First-principles data

Formula	Space group	System	Theory	Remark	Result
Ti4FeNi	Cmmm	(010) surface, 14.3 Å film	LDA	doubtful	work function 4.02 eV
CuYSi	P6₃/mmc, No. 194	Sc_Y defect, 1 out of 8	HSE06	-	substitution energy 0.44 eV
PtCu2Zn3	P-3m1	Hg substituting for Zn (next to 7 Cu, 1 Pt and 6 Zn), 1 in 18	r2SCAN	-	lattice constant a 4.238 Å; lattice constant c 10.34 Å; mean distance from the doped site to its 14 nearest neighbours 2.809 Å; change in volume per atom 1.581 %
Rh₂Ta (010)	Cmmm, No. 65	film thickness 6.0 Å	optB88-vdW	-	surface energy 2.95 J/m²
Au4Mg2SiGeS6Se2	Cm	-	SG4	doubtful: it relaxed to a cell whose proportions differ from the given one's by over 8%	formation energy -0.38 eV per atom
ZrPtZnIn	F-43m	(110) surface, 6.9 Å film	HSE06	-	density of states within about 0.2 eV of the Fermi level 0.487 states/eV per atom
PbSn₂TeO₄Br₂	Amm2, No. 38	-	HSE06	-	electron effective mass 0.49 electron masses
RhIr (110)	Pmmn, No. 59	film thickness 6.6 Å	HSE06	-	calculated band gap 0.00 eV